Calculated properties

formula & symmetry & theory & remark & heat of formation [eV per atom] \\
\hline
TaW2MoN4 & P-3m1, no. 164 & MACE-MPA-0 (machine-learned potential) & - & -0.43 \\
Sn2GeSiO8 & I-4 & AM05 & doubtful: it includes the strain energy of another functional's geometry & -1.86 \\
Zr2HfCN2 & P3m1 & GGA-PBE & doubtful: it includes the strain energy of another functional's geometry & -1.51 \\
RuCoIrPdSi8 & Pmm2, no. 25 & RPBE & doubtful: it includes the strain energy of another functional's geometry & -0.34 \\
LiPd2Tl & I4/mmm, no. 139 & r2SCAN meta-GGA & doubtful: it includes the strain energy of another functional's geometry & -0.42 \\
GaB5N5P & P3m1, no. 156 & r²SCAN+rVV10 & - & -0.46 \\
GeC (germanium carbide) & Cm, no. 8 & r2SCAN meta-GGA & doubtful: it includes the strain energy of another functional's geometry & 0.71 \\
TiIr3Si3Ge & Pm, no. 6 & TPSS & doubtful: it includes the strain energy of another functional's geometry & -0.56 \\
Na3BiSe4 & I-43m, no. 217 & GGA-PBEsol & - & -0.61 \\
Pb3Ti2SnO9 & Pm & r2SCAN meta-GGA & - & -2.25 \\
Pt2GeSi2 & I4/mmm, no. 139 & MACE-MPA-0 (machine-learned potential) & doubtful: it relaxed to a cell whose proportions differ from the given one's by over 8% & -0.33 \\
GaGe2SbTe5 & P3m1, no. 156 & r2SCAN meta-GGA & doubtful: it includes the strain energy of another functional's geometry & -0.07 \\
ordered Ga1.5Al0.5O3 & Cm, no. 8 & GGA-PBE & doubtful: it includes the strain energy of another functional's geometry & -2.09 \\
ordered Hg0.5Zn0.5Se & P2, no. 3 & GGA-PBE & doubtful: it includes the strain energy of another functional's geometry & -0.32 \\
Eu7F12Cl2 & P-6, no. 174 & PBE+U & - & -3.96 \\
CoPdTe4 & P2/m & r2SCAN meta-GGA & doubtful: it includes the strain energy of another functional's geometry & -0.23 \\